Calculated properties

TbZnGe (P63/mmc) by r²SCAN => crystal density 8.15 g/cm3, formation energy with respect to competing phases -73 meV per atom, DOS at the Fermi level 0.18 per eV per atom
PtSi2 (Fm-3m) by r²SCAN => crystal density 8.71 g/cm3, formation energy with respect to competing phases 31 meV per atom, cohesive energy 5.43 eV/atom, DOS at the Fermi level 0.25 per eV per atom
Zr8O3N2 (R-3m) by r²SCAN => crystal density 6.98 g/cm3, formation energy with respect to competing phases 160 meV per atom, cohesive energy 6.72 eV/atom, DOS at the Fermi level 0.43 per eV per atom
Zr15GaSi16 (C2) by LDA => crystal density 5.79 g/cm3, formation energy with respect to competing phases 66 meV per atom, DOS at the Fermi level 0.29 per eV per atom
La3ScO6 (Ia-3) by r²SCAN => crystal density 5.57 g/cm3, cohesive energy 6.92 eV/atom
Zr36N (P-3m1), NSP calculation by r²SCAN => crystal density 6.44 g/cm3, cohesive energy 5.77 eV/atom, DOS at the Fermi level 0.69 per eV per atom
Sr11Bi10 (Immm) by r²SCAN+rVV10 => crystal density 6.71 g/cm3, formation energy with respect to competing phases -18 meV per atom, cohesive energy 3.30 eV/atom, DOS at the Fermi level 0.19 per eV per atom
ZrFeGe2 (Pbam) by r²SCAN => crystal density 7.64 g/cm3, formation energy with respect to competing phases 9 meV per atom, cohesive energy 5.01 eV/atom, DOS at the Fermi level 0.46 per eV per atom
lithium arsenide (Li3As) (P63/mmc) by PBEsol => crystal density 2.54 g/cm3, formation energy with respect to competing phases -91 meV per atom; vs experiment: density 2.42 g/cm³ (hexagonal, calculated density)
Zr3AlN (Cmcm) by r²SCAN => crystal density 5.97 g/cm3, formation energy with respect to competing phases -44 meV per atom, cohesive energy 6.18 eV/atom, DOS at the Fermi level 0.51 per eV per atom
Ag2GaBS4 (I-4) by r²SCAN+rVV10 => crystal density 4.76 g/cm3, formation energy with respect to competing phases 10 meV per atom, cohesive energy 3.98 eV/atom
MnMoN2 (Pbcm) by r²SCAN => crystal density 7.39 g/cm3, formation energy with respect to competing phases 11 meV per atom, cohesive energy 5.24 eV/atom
Li3YPt2 (C2/m) by r²SCAN => crystal density 8.24 g/cm3, formation energy with respect to competing phases 22 meV per atom, cohesive energy 4.09 eV/atom, DOS at the Fermi level 0.36 per eV per atom
MgZn7Ni8O16 (R-3m) by r²SCAN+U => crystal density 6.65 g/cm3, formation energy with respect to competing phases 56 meV per atom
HfTa2C2 (Immm) by r²SCAN => crystal density 13.70 g/cm3, formation energy with respect to competing phases 87 meV per atom, cohesive energy 8.26 eV/atom, DOS at the Fermi level 0.28 per eV per atom
ZrMoO4 (P2/c) by r²SCAN => crystal density 5.80 g/cm3, formation energy with respect to competing phases 143 meV per atom, cohesive energy 6.56 eV/atom
K2FeF6 (I4/mmm) by r²SCAN+U => crystal density 3.04 g/cm3
Al2CS (R-3m) by r²SCAN+rVV10 => crystal density 2.65 g/cm3, formation energy with respect to competing phases -27 meV per atom, cohesive energy 5.30 eV/atom
Hf3Se2 (I4/mmm) by r²SCAN+D4 => crystal density 10.73 g/cm3, formation energy with respect to competing phases 30 meV per atom, DOS at the Fermi level 0.29 per eV per atom
Dy5SiS5 (Cm) by r²SCAN => crystal density 6.37 g/cm3, formation energy with respect to competing phases 52 meV per atom, DOS at the Fermi level 0.20 per eV per atom
Ac3Pt8In (R3m) by r²SCAN => crystal density 15.86 g/cm3, formation energy with respect to competing phases 46 meV per atom, cohesive energy 5.84 eV/atom, DOS at the Fermi level 0.44 per eV per atom
Ca3Al3SbSi2O14 (P321) by r²SCAN => crystal density 3.66 g/cm3, formation energy with respect to competing phases 3 meV per atom, cohesive energy 6.07 eV/atom
CoMo3Sb4O4F36 (P1) by r²SCAN+rVV10 => crystal density 3.92 g/cm3, formation energy with respect to competing phases 71 meV per atom, cohesive energy 3.98 eV/atom
Ca2Ga2O5 (Ima2) by r²SCAN => crystal density 4.58 g/cm3, formation energy with respect to competing phases 9 meV per atom, cohesive energy 5.30 eV/atom
CaY2Se4 (P2/m) by r²SCAN => crystal density 4.46 g/cm3, formation energy with respect to competing phases 14 meV per atom, cohesive energy 5.15 eV/atom; vs experiment: CaY2Se4 (Yb3Se4 type): density 4.47 g/cm³ (X-ray)
CoNi7Si8 (Pm) by r²SCAN => crystal density 6.08 g/cm3, formation energy with respect to competing phases 3 meV per atom, cohesive energy 5.14 eV/atom, DOS at the Fermi level 0.26 per eV per atom
HgGeTe (P3m1) by HSE06+D3 => crystal density 8.58 g/cm3, formation energy with respect to competing phases 149 meV per atom
Ba3ScSb3 (R3c) by r²SCAN+rVV10 => crystal density 5.50 g/cm3, formation energy with respect to competing phases 40 meV per atom, cohesive energy 3.98 eV/atom
ZnGaGeAs3 (Cm) by r²SCAN+rVV10 => crystal density 5.35 g/cm3, formation energy with respect to competing phases 13 meV per atom, cohesive energy 3.27 eV/atom
TmCu4Ge2 (P42/mnm) by r²SCAN => crystal density 9.12 g/cm3, formation energy with respect to competing phases 21 meV per atom, DOS at the Fermi level 0.37 per eV per atom
ScCuSi (Pnma) by r²SCAN => crystal density 4.87 g/cm3, formation energy with respect to competing phases -42 meV per atom, cohesive energy 4.89 eV/atom, DOS at the Fermi level 0.30 per eV per atom; vs experiment: density 4.81 g/cm³ (TiNiSi type, X-ray density, X-ray diffraction)
CsK2PdF5 (P4/mbm) by r²SCAN+rVV10 => crystal density 4.25 g/cm3, formation energy with respect to competing phases -15 meV per atom, cohesive energy 3.82 eV/atom